| Compound | Symmetry | Method | Remark | Result | experiment |
|---|---|---|---|---|---|
| Mn₃V₂WO₉ | P6₃cm, hexagonal | DFT (r2SCAN) | the magnetic order is undecided | largest atomic moment 4.01 μB; magnetisation 0.00 T | - |
| CoNi₁₄In₇ | C2/m, monoclinic | DFT (r2SCAN) | the magnetic order is undecided | largest atomic moment 2.05 μB; magnetisation 0.23 T; size of the spin polarisation at Fermi level 29 % | - |
| Co₉P | P4/m, tetragonal | DFT (r2SCAN) | - | largest atomic moment 1.97 μB; magnetisation 1.74 T; size of the spin polarisation at Fermi level 60 %; lead of parallel spins over the best other order 154 meV per magnetic atom | - |
| K₂MnBr₆ | I4/m, tetragonal | r2SCAN+rVV10 | - | largest atomic moment 3.17 μB; magnetisation 0.00 T; lead of parallel spins over the best other order -3 meV per magnetic atom | - |
| Ca₃Mn₂N₂F₄ | Immm, orthorhombic | hybrid DFT (HSE06) | - | largest atomic moment 3.80 μB; magnetisation 0.00 T; lead of parallel spins over the best other order -449 meV per magnetic atom | - |
| Sc₃Fe₄AlGe | I2₁2₁2₁, orthorhombic | DFT (r2SCAN) | - | largest atomic moment 2.62 μB; magnetisation 0.58 T; size of the spin polarisation at Fermi level 21 %; lead of parallel spins over the best other order 32 meV per magnetic atom | - |
| MnTcO₃ | R3, rhombohedral | r2SCAN+U | - | largest atomic moment 4.19 μB; magnetisation 0.00 T; lead of parallel spins over the best other order -147.2 meV per magnetic atom | - |
| BiCuCr₂O₆ | P1, triclinic | DFT (r2SCAN) | - | largest atomic moment 2.17 μB; magnetisation 0.43 T; size of the spin polarisation at Fermi level 100 % | - |
| Mn4Si | R-3m | DFT (r2SCAN) | - | largest atomic moment 3.61 μB; magnetisation 0.00 T; size of the spin polarisation at Fermi level 0.0 %; lead of parallel spins over the best other order -174 meV per magnetic atom | - |
| Li10Ag2O7 | I-4m2 | DFT (r2SCAN) | - | largest atomic moment 0.32 μB; lead of parallel spins over the best other order -24 meV per magnetic atom | - |
| CaFe₂O₄ | Cmc2₁, orthorhombic | r2SCAN+U | - | largest atomic moment 3.67 μB; magnetisation 0.00 T; lead of parallel spins over the best other order -296 meV per magnetic atom | CaFe2O4 (Pnma): ordered moment = 4 μB (for Fe, 4.2 K) |
| Rh3Te | P4/nmm | DFT-PBE | - | largest atomic moment 0.18 μB; magnetisation 0.05 T; size of the spin polarisation at Fermi level 10 %; lead of parallel spins over the best other order 2 meV per magnetic atom | - |
| siderite (FeCO3) | R-3c | DFT (r2SCAN) | - | largest atomic moment 3.43 μB; magnetisation 0.00 T | ordered moment = 5 μB (calcite type, for Fe, neutron diffraction) |
| VMoCl₆ | F222, orthorhombic | r2SCAN+U+rVV10 | - | largest atomic moment 2.13 μB; magnetisation 0.00 T; lead of parallel spins over the best other order -2 meV per magnetic atom | - |
| CaEu₂Te₃ | P3̄m1, trigonal | DFT (r2SCAN) | the magnetic order is undecided | largest atomic moment 6.91 μB; magnetisation 0.79 T; size of the spin polarisation at Fermi level 100 %; lead of parallel spins over the best other order 1 meV per magnetic atom | - |
| MgCo₂S₄ | R3̄m, rhombohedral | DFT (r2SCAN) | - | largest atomic moment 2.08 μB; magnetisation 0.00 T; size of the spin polarisation at Fermi level 0.0 %; lead of parallel spins over the best other order -118.6 meV per magnetic atom | - |
| Ti₂Fe₂Sn | P4/mbm, tetragonal | DFT (r2SCAN) | - | largest atomic moment 2.26 μB; magnetisation 0.49 T; size of the spin polarisation at Fermi level 3 %; lead of parallel spins over the best other order 12 meV per magnetic atom | - |
| MnAs₂ | C2/m, monoclinic | DFT (r2SCAN) | the magnetic order is undecided | largest atomic moment 3.19 μB; magnetisation 0.00 T; size of the spin polarisation at Fermi level 0.0 %; lead of parallel spins over the best other order -3 meV per magnetic atom | - |
| GdCo2In | Pmma | DFT (r2SCAN) | - | largest atomic moment 7.15 μB; magnetisation 0.00 T; size of the spin polarisation at Fermi level 0.0 %; lead of parallel spins over the best other order -31 meV per magnetic atom | - |
| Mn₃FeN | Pm3̄m, cubic | DFT (r2SCAN) | - | largest atomic moment 3.02 μB; magnetisation 0.00 T; size of the spin polarisation at Fermi level 0.0 %; lead of parallel spins over the best other order -37.3 meV per magnetic atom | - |
| GdCo₂Ga₃ | P6/mmm, hexagonal | DFT (r2SCAN) | - | largest atomic moment 7.13 μB; magnetisation 0.11 T; size of the spin polarisation at Fermi level 27 %; lead of parallel spins over the best other order -8 meV per magnetic atom | - |
| Ni7Pd | P4/mmm | DFT (r2SCAN) | - | largest atomic moment 0.83 μB; magnetisation 0.72 T; size of the spin polarisation at Fermi level 77 %; lead of parallel spins over the best other order 132 meV per magnetic atom | - |
| BaMn₂F₆ | C2/m, monoclinic | r2SCAN+U | - | largest atomic moment 4.20 μB; magnetisation 0.00 T; lead of parallel spins over the best other order -6 meV per magnetic atom | - |
| EuNi₅InAs₂ | P4/mmm, tetragonal | DFT (r2SCAN) | - | largest atomic moment 6.80 μB; magnetisation 0.00 T; size of the spin polarisation at Fermi level 0.0 %; lead of parallel spins over the best other order -4 meV per magnetic atom | - |
| LaY2C | R-3m | DFT-PBE | - | largest atomic moment 0.18 μB; magnetisation 0.07 T; size of the spin polarisation at Fermi level 5 %; lead of parallel spins over the best other order 1 meV per magnetic atom | - |
| RbCaO3(O2)2 | Pm | DFT (r2SCAN) | the magnetic order is undecided | largest atomic moment 0.34 μB; magnetisation 0.09 T; lead of parallel spins over the best other order -3 meV per magnetic atom | - |
| BeFeN₂ | I4̄2d, tetragonal | DFT (r2SCAN) | - | largest atomic moment 2.27 μB; magnetisation 0.00 T; size of the spin polarisation at Fermi level 0.0 %; lead of parallel spins over the best other order -173.1 meV per magnetic atom | - |
| Y₆NiAl₂ | Fm3̄m, cubic | DFT (r2SCAN) | the magnetic order is undecided | largest atomic moment 0.09 μB; magnetisation 0.09 T; size of the spin polarisation at Fermi level 26 %; lead of parallel spins over the best other order 3 meV per magnetic atom | - |
| Sr₃Co₂O₅ | C2/m, monoclinic | r2SCAN+U | - | largest atomic moment 2.40 μB; magnetisation 0.00 T; lead of parallel spins over the best other order -46.5 meV per magnetic atom | - |
| Fe2OCl4 | Cmc21 | r2SCAN+U+rVV10 | - | largest atomic moment 3.58 μB; magnetisation 0.00 T; lead of parallel spins over the best other order -192 meV per magnetic atom | - |
| KFeSn₃O₈ | Cm, monoclinic | r2SCAN+U | - | largest atomic moment 4.00 μB; magnetisation 0.00 T; lead of parallel spins over the best other order -12 meV per magnetic atom | - |
| PbMo2O6 | P4/mmm | DFT (r2SCAN) | - | largest atomic moment 0.06 μB; magnetisation 0.02 T; size of the spin polarisation at Fermi level 11 % | - |